According to DFT (PBEsol), rhombohedral Hf2Zr2TiN5 (No. 166) has a unit-cell edge length a of 3.164 Å, a c of 38.59 Å, a density ρ of 9.786 g/cm3 and an avg. NN distance r_NN of 2.220 Å. According to r2SCAN meta-GGA, CsCdIBr2 (P4/mmm) has a density ρ of 4.770 g/cm3, an avg. NN distance r_NN of 3.061 Å, a unit-cell edge length a of 5.591 Å, a c of 5.924 Å and an average nearest-neighbor distance at the 6-coordinate Cd site of 2.851 Å. According to MACE-MPA-0 (machine-learned potential), orthorhombic Sn2SiGeSe8 (No. 47) (remark: without LO-TO splitting) has a highest-frequency Γ mode without LO–TO splitting of 222 cm^-1. At the DFT (PBEsol) level, trigonal CdAl2 (No. 164) shows a lowest zone-center optical phonon frequency (negative if imaginary) of 59.90 cm^-1.